Calculated properties

crystal & symmetry & system & method & remark & activation energy for dissociative chemisorption of NH3(g) (ML potential energies and geometries) [eV] \\
\hline
Sc3ZrO & Cm & (100) slab & PET-MAD, on structures that it relaxed and DFT didn't & on the Sc3Zr side of (100), with the saddle 0.47 eV below the gas & 0.00 \\